Compound; Space group; System; Theory; Result
half-Heusler PdScSb; -; ε_biax = +0.5% in the (001) plane; GGA-PBEsol; "strain energy 0.487 meV/atom; mean in-plane stress σ∥ (positive = tensile) 0.798 GPa"
monoclinic PbCdCu2S2Se2; C2, no. 5; [010], [100] shear strain component = +3.6%; HSE03; "strain energy 3.046 meV/atom; shearing stress (τ) 1.133 GPa"
Cd3Zn2Se2Te3; R3m; +0.75% biaxial strain in the (0001) plane; PET-OMat-S (machine-learned potential); "strain energy 0.811 meV/atom; mean in-plane stress σ∥ (positive = tensile) 0.565 GPa"
orthorhombic Cu2AgPS4; Pmn21, no. 31; ε_biax = -1.6% in the (001) plane; PBEsol+D3; "strain energy 4.285 meV/atom; mean in-plane stress σ∥ (positive = tensile) -2.466 GPa"